Task: estimate the PET-MAD-S 1.6 (machine-learned potential) result for the (11-20) surface plane of hexagonal BaGa intermetallic (P6<sub>3</sub>/mmc, hexagonal) (11.2 Å thin film).
Answer: γ<sub>surf</sub> 0.60 J/m2

Task: estimate the DFT (PBEsol) result for the (001) surface plane of orthorhombic AuAg<sub>3</sub> intermetallic (Cmcm, orthorhombic) (9.4 Å thin film) (remark: doubtful: the k-mesh, or the interpolation on it, may be too coarse).
Answer: workfunction 4.65 eV

Q: What does DFT (r2SCAN) give for the point defect V<sub>Sc</sub><sup>0</sup> in cubic ScTaAl<sub>4</sub> intermetallic (F-43m, cubic) (supercell size: 24 atoms)?
A: The DOS within ~0.4 eV of E<sub>F</sub> is 0.397 states/eV per atom.

Q: What does DFT (r2SCAN) give for the (100) surface of CaNiSb2 (P4/nmm) (10.8 Å film)?
A: The γ<sub>surf</sub> is 0.76 J/m2.

Task: estimate the MS2 result for CdS (R3m).
Answer: calculated lowest direct bandgap 1.495 eV
Experimentally, CdS (hexagonal, P63mc) has a band gap of 2.42 eV.

Task: estimate the DFT (PBEsol) result for the (100) surface plane of orthorhombic Ta<sub>2</sub>Ru<sub>5</sub>As (tantalum ruthenium arsenide) (Pbam, orthorhombic) (10.8 Å thin film).
Answer: DOS within ~0.2 eV of E<sub>F</sub> 0.697 states/eV per atom

Task: estimate the WC result for a neutral In vacancy in Pt5InBi (P4/mmm) (28-atom cell).
Answer: DOS within ~0.4 eV of E<sub>F</sub> 0.564 states/eV per atom

Q: What does rev-vdW-DF2 give for an ultrathin sheet of trigonal AsSeCl (P3m1, trigonal) (1-layer-thick film)?
A: The hole effective mass (harmonic mean over directions) is 0.799 m0.